First-principles data

scalar-relativistic LDA gives the Be–N pair (neutral atoms, isolated) (lowest potential curve found, separated-atom asymptote set to zero) (remark: not checked against measurements) an interatomic potential energy U(r) at r = 0.6 Å of 52.40 eV, an interatomic potential energy U(r) at r = 0.7 Å of 33.26 eV, an interatomic potential energy U(r) at r = 0.8 Å of 19.26 eV, an interatomic potential energy U(r) at r = 0.9 Å of 9.688 eV, an interatomic potential energy U(r) at r = 1 Å of 3.808 eV and an interatomic potential energy U(r) at r = 1.1 Å of 0.479 eV. scalar-relativistic CCSD(T) gives the Be–Ta pair (neutral atoms, isolated) (lowest potential curve found, separated-atom asymptote set to zero) (remark: not checked against measurements; lacks spin-orbit coupling, which matters here) an interatomic potential energy U(r) at r = 1.3 Å of 10.47 eV, an interatomic potential energy U(r) at r = 1.4 Å of 7.124 eV, an interatomic potential energy U(r) at r = 1.5 Å of 4.879 eV, an interatomic potential energy U(r) at r = 1.6 Å of 3.195 eV, an interatomic potential energy U(r) at r = 1.8 Å of 1.412 eV and an interatomic potential energy U(r) at r = 2 Å of 0.061 eV. scalar-relativistic PBE0 gives the Li–O pair (neutral atoms, isolated) (lowest potential curve found, separated-atom asymptote set to zero) (remark: not checked against measurements) an interatomic potential energy U(r) at r = 0.05 Å of 5099.5 eV, an interatomic potential energy U(r) at r = 0.07 Å of 3284.5 eV, an interatomic potential energy U(r) at r = 0.1 Å of 1996.3 eV, an interatomic potential energy U(r) at r = 0.125 Å of 1427.3 eV, an interatomic potential energy U(r) at r = 0.15 Å of 1062.7 eV and an interatomic potential energy U(r) at r = 0.2 Å of 631.3 eV. scalar-relativistic PBE0 predicts that a pair of neutral O atoms in vacuum (lowest potential curve found, separated-atom asymptote set to zero) (remark: not checked against measurements) has an interatomic potential energy U(r) at r = 0.3 Å of 686.3 eV, an interatomic potential energy U(r) at r = 0.35 Å of 479.1 eV, an interatomic potential energy U(r) at r = 0.4 Å of 334.5 eV, an interatomic potential energy U(r) at r = 0.45 Å of 233.4 eV, an interatomic potential energy U(r) at r = 0.5 Å of 163.2 eV and an interatomic potential energy U(r) at r = 0.6 Å of 79.17 eV. scalar-relativistic r²SCAN gives the K–Ge pair (neutral atoms, isolated) (lowest potential curve found, separated-atom asymptote set to zero) (remark: not checked against measurements) an interatomic potential energy U(r) at r = 0.2 Å of 11237.3 eV, an interatomic potential energy U(r) at r = 0.25 Å of 6864.0 eV, an interatomic potential energy U(r) at r = 0.3 Å of 4436.6 eV, an interatomic potential energy U(r) at r = 0.35 Å of 3027.3 eV, an interatomic potential energy U(r) at r = 0.4 Å of 2165.7 eV and an interatomic potential energy U(r) at r = 0.45 Å of 1591.4 eV. scalar-relativistic Hartree-Fock predicts that an isolated pair of neutral Cl and Cr atoms (lowest electronic state found, relative to the separate atoms) (remark: not checked against measurements) has an interatomic potential energy U(r) at r = 1.8 Å of -0.140 eV and an interatomic potential energy U(r) at r = 2 Å of -2.166 eV. scalar-relativistic r²SCAN predicts that the Y–La pair (neutral atoms, isolated) (lowest potential curve found, separated-atom asymptote set to zero) (remark: not checked against measurements) has an interatomic potential energy U(r) at r = 0.35 Å of 8411.7 eV, an interatomic potential energy U(r) at r = 0.4 Å of 5765.4 eV, an interatomic potential energy U(r) at r = 0.45 Å of 4133.1 eV, an interatomic potential energy U(r) at r = 0.5 Å of 3063.1 eV, an interatomic potential energy U(r) at r = 0.6 Å of 1757.2 eV and an interatomic potential energy U(r) at r = 0.7 Å of 1023.2 eV. scalar-relativistic LDA gives the K–Te pair (neutral atoms, isolated) (lowest potential curve found, separated-atom asymptote set to zero) (remark: not checked against measurements) an interatomic potential energy U(r) at r = 1.2 Å of 81.23 eV, an interatomic potential energy U(r) at r = 1.3 Å of 54.94 eV, an interatomic potential energy U(r) at r = 1.4 Å of 37.09 eV, an interatomic potential energy U(r) at r = 1.5 Å of 25.14 eV, an interatomic potential energy U(r) at r = 1.6 Å of 17.12 eV and an interatomic potential energy U(r) at r = 1.8 Å of 7.659 eV. scalar-relativistic PBE0 predicts that the N–Au pair (neutral atoms, isolated) (lowest potential curve found, separated-atom asymptote set to zero) (remark: not checked against measurements) has an interatomic potential energy U(r) at r = 1.1 Å of 30.52 eV, an interatomic potential energy U(r) at r = 1.2 Å of 17.01 eV, an interatomic potential energy U(r) at r = 1.3 Å of 8.738 eV, an interatomic potential energy U(r) at r = 1.4 Å of 3.774 eV, an interatomic potential energy U(r) at r = 1.5 Å of 0.888 eV and an interatomic potential energy U(r) at r = 1.6 Å of -0.707 eV. scalar-relativistic MP2 predicts that the Ni–Ga pair (neutral atoms, isolated) (lowest potential curve found, separated-atom asymptote set to zero) (remark: not checked against measurements; far from CCSD(T), as second order isn't enough) has an interatomic potential energy U(r) at r = 1.4 Å of 9.482 eV, an interatomic potential energy U(r) at r = 1.5 Å of 4.024 eV, an interatomic potential energy U(r) at r = 1.6 Å of 0.587 eV, an interatomic potential energy U(r) at r = 1.8 Å of -2.796 eV and an interatomic potential energy U(r) at r = 2 Å of -3.774 eV. scalar-relativistic r²SCAN gives the N–Cl pair (neutral atoms, isolated) (lowest potential curve found, separated-atom asymptote set to zero) (remark: not checked against measurements) an interatomic potential energy U(r) at r = 1.4 Å of -2.249 eV. scalar-relativistic CCSD(T) gives the Se–W pair (neutral atoms, isolated) (lowest potential curve found, separated-atom asymptote set to zero) (remark: not checked against measurements; lacks spin-orbit coupling, which matters here) an interatomic potential energy U(r) at r = 1.6 Å of 9.066 eV and an interatomic potential energy U(r) at r = 1.8 Å of -0.073 eV. scalar-relativistic PBE0 gives the V–Zr pair (neutral atoms, isolated) (lowest potential curve found, separated-atom asymptote set to zero) (remark: not checked against measurements) an interatomic potential energy U(r) at r = 2 Å of -1.780 eV. scalar-relativistic LDA gives an isolated pair of neutral In and La atoms (lowest electronic state found, relative to the separate atoms) (remark: not checked against measurements) an interatomic potential energy U(r) at r = 2.4 Å of -0.727 eV, an interatomic potential energy U(r) at r = 2.6 Å of -1.642 eV and an interatomic potential energy U(r) at r = 2.8 Å of -2.070 eV. scalar-relativistic PBE0 predicts that the Kr–In pair (neutral atoms, isolated) (lowest potential curve found, separated-atom asymptote set to zero) (remark: not checked against measurements) has an interatomic potential energy U(r) at r = 3.5 Å of 0.002 eV. scalar-relativistic Hartree-Fock gives the Sc–Br pair (neutral atoms, isolated) (lowest potential curve found, separated-atom asymptote set to zero) (remark: not checked against measurements) an interatomic potential energy U(r) at r = 2 Å of -0.496 eV and an interatomic potential energy U(r) at r = 2.2 Å of -2.522 eV. scalar-relativistic MP2 gives the B–Fe pair (neutral atoms, isolated) (lowest potential curve found, separated-atom asymptote set to zero) (remark: not checked against measurements) an interatomic potential energy U(r) at r = 0.1 Å of 9348.2 eV, an interatomic potential energy U(r) at r = 0.125 Å of 6532.9 eV, an interatomic potential energy U(r) at r = 0.15 Å of 4779.6 eV, an interatomic potential energy U(r) at r = 0.2 Å of 2757.0 eV, an interatomic potential energy U(r) at r = 0.25 Å of 1697.7 eV and an interatomic potential energy U(r) at r = 0.3 Å of 1104.8 eV. scalar-relativistic PBE0 gives the Si–Ge pair (neutral atoms, isolated) (lowest potential curve found, separated-atom asymptote set to zero) (remark: not checked against measurements) an interatomic potential energy U(r) at r = 0.5 Å of 887.9 eV, an interatomic potential energy U(r) at r = 0.6 Å of 509.7 eV, an interatomic potential energy U(r) at r = 0.7 Å of 289.6 eV, an interatomic potential energy U(r) at r = 0.8 Å of 170.3 eV, an interatomic potential energy U(r) at r = 0.9 Å of 104.9 eV and an interatomic potential energy U(r) at r = 1 Å of 67.20 eV. scalar-relativistic CCSD(T) predicts that the Ne–Sb pair (neutral atoms, isolated) (lowest potential curve found, separated-atom asymptote set to zero) (remark: not checked against measurements) has an interatomic potential energy U(r) at r = 3 Å of 0.123 eV and an interatomic potential energy U(r) at r = 3.25 Å of 0.051 eV. scalar-relativistic ωB97M-V gives an isolated pair of neutral Si and Tc atoms (lowest electronic state found, relative to the separate atoms) (remark: not checked against measurements) an interatomic potential energy U(r) at r = 1.8 Å of -1.579 eV and an interatomic potential energy U(r) at r = 2 Å of -2.959 eV. scalar-relativistic CCSD(T) gives the Be–Si pair (neutral atoms, isolated) (lowest potential curve found, separated-atom asymptote set to zero) (remark: not checked against measurements) an interatomic potential energy U(r) at r = 0.05 Å of 11512.6 eV, an interatomic potential energy U(r) at r = 0.07 Å of 7364.3 eV, an interatomic potential energy U(r) at r = 0.1 Å of 4395.4 eV, an interatomic potential energy U(r) at r = 0.125 Å of 3091.5 eV, an interatomic potential energy U(r) at r = 0.15 Å of 2280.4 eV and an interatomic potential energy U(r) at r = 0.2 Å of 1381.1 eV. scalar-relativistic PBE0 predicts that an isolated pair of neutral N and Br atoms (lowest electronic state found, relative to the separate atoms) (remark: not checked against measurements) has an interatomic potential energy U(r) at r = 0.4 Å of 990.3 eV, an interatomic potential energy U(r) at r = 0.45 Å of 712.6 eV, an interatomic potential energy U(r) at r = 0.5 Å of 525.2 eV, an interatomic potential energy U(r) at r = 0.6 Å of 304.9 eV, an interatomic potential energy U(r) at r = 0.7 Å of 186.4 eV and an interatomic potential energy U(r) at r = 0.8 Å of 113.2 eV. scalar-relativistic MP2 predicts that the Pd–Te pair (neutral atoms, isolated) (lowest potential curve found, separated-atom asymptote set to zero) (remark: not checked against measurements) has an interatomic potential energy U(r) at r = 1 Å of 268.9 eV, an interatomic potential energy U(r) at r = 1.1 Å of 172.7 eV, an interatomic potential energy U(r) at r = 1.2 Å of 110.0 eV, an interatomic potential energy U(r) at r = 1.3 Å of 69.54 eV, an interatomic potential energy U(r) at r = 1.4 Å of 43.01 eV and an interatomic potential energy U(r) at r = 1.5 Å of 26.05 eV. scalar-relativistic MP2 predicts that the Ag–Tl pair (neutral atoms, isolated) (lowest potential curve found, separated-atom asymptote set to zero) (remark: not checked against measurements; lacks spin-orbit coupling, which matters here) has an interatomic potential energy U(r) at r = 2 Å of 2.062 eV, an interatomic potential energy U(r) at r = 2.2 Å of -0.590 eV and an interatomic potential energy U(r) at r = 2.4 Å of -1.603 eV. scalar-relativistic MP2 gives an isolated pair of neutral V and Cu atoms (lowest electronic state found, relative to the separate atoms) (remark: not checked against measurements) an interatomic potential energy U(r) at r = 0.25 Å of 7320.4 eV, an interatomic potential energy U(r) at r = 0.3 Å of 4715.1 eV, an interatomic potential energy U(r) at r = 0.35 Å of 3209.0 eV, an interatomic potential energy U(r) at r = 0.4 Å of 2284.9 eV, an interatomic potential energy U(r) at r = 0.45 Å of 1618.4 eV and an interatomic potential energy U(r) at r = 0.5 Å of 1132.8 eV. scalar-relativistic LDA gives the Al–Br pair (neutral atoms, isolated) (lowest potential curve found, separated-atom asymptote set to zero) (remark: not checked against measurements) an interatomic potential energy U(r) at r = 1.8 Å of -2.549 eV and an interatomic potential energy U(r) at r = 2 Å of -4.556 eV. scalar-relativistic ωB97M-V gives the Rh–Tl pair (neutral atoms, isolated) (lowest potential curve found, separated-atom asymptote set to zero) (remark: not checked against measurements) an interatomic potential energy U(r) at r = 0.4 Å of 8154.1 eV, an interatomic potential energy U(r) at r = 0.45 Å of 5686.4 eV, an interatomic potential energy U(r) at r = 0.5 Å of 4085.7 eV, an interatomic potential energy U(r) at r = 0.6 Å of 2262.2 eV, an interatomic potential energy U(r) at r = 0.7 Å of 1306.2 eV and an interatomic potential energy U(r) at r = 0.8 Å of 769.1 eV. scalar-relativistic ωB97M-V gives the Li–Te pair (neutral atoms, isolated) (lowest potential curve found, separated-atom asymptote set to zero) (remark: not checked against measurements) an interatomic potential energy U(r) at r = 0.35 Å of 911.6 eV, an interatomic potential energy U(r) at r = 0.4 Å of 654.6 eV, an interatomic potential energy U(r) at r = 0.45 Å of 487.2 eV, an interatomic potential energy U(r) at r = 0.5 Å of 372.2 eV, an interatomic potential energy U(r) at r = 0.6 Å of 224.5 eV and an interatomic potential energy U(r) at r = 0.7 Å of 137.1 eV. scalar-relativistic Hartree-Fock gives the Cr–W pair (neutral atoms, isolated) (lowest potential curve found, separated-atom asymptote set to zero) (remark: not checked against measurements) an interatomic potential energy U(r) at r = 0.7 Å of 669.9 eV, an interatomic potential energy U(r) at r = 0.8 Å of 376.2 eV and an interatomic potential energy U(r) at r = 0.9 Å of 217.1 eV. scalar-relativistic PBE0 gives the K–Sc pair (neutral atoms, isolated) (lowest potential curve found, separated-atom asymptote set to zero) (remark: not checked against measurements) an interatomic potential energy U(r) at r = 1.8 Å of 5.305 eV, an interatomic potential energy U(r) at r = 2 Å of 2.727 eV, an interatomic potential energy U(r) at r = 2.2 Å of 1.461 eV, an interatomic potential energy U(r) at r = 2.4 Å of 0.774 eV, an interatomic potential energy U(r) at r = 2.6 Å of 0.358 eV and an interatomic potential energy U(r) at r = 2.8 Å of 0.106 eV. scalar-relativistic Hartree-Fock gives the Ga–Rb pair (neutral atoms, isolated) (lowest potential curve found, separated-atom asymptote set to zero) (remark: not checked against measurements) an interatomic potential energy U(r) at r = 0.25 Å of 11605.6 eV, an interatomic potential energy U(r) at r = 0.3 Å of 7490.0 eV, an interatomic potential energy U(r) at r = 0.35 Å of 5005.4 eV, an interatomic potential energy U(r) at r = 0.4 Å of 3508.5 eV, an interatomic potential energy U(r) at r = 0.45 Å of 2505.3 eV and an interatomic potential energy U(r) at r = 0.5 Å of 1830.3 eV. scalar-relativistic MP2 predicts that the Tc–Rh pair (neutral atoms, isolated) (lowest potential curve found, separated-atom asymptote set to zero) (remark: not checked against measurements; far from CCSD(T), as second order isn't enough) has an interatomic potential energy U(r) at r = 1.4 Å of 18.69 eV, an interatomic potential energy U(r) at r = 1.5 Å of 7.946 eV, an interatomic potential energy U(r) at r = 1.6 Å of 1.513 eV, an interatomic potential energy U(r) at r = 1.8 Å of -3.544 eV and an interatomic potential energy U(r) at r = 2 Å of -4.914 eV.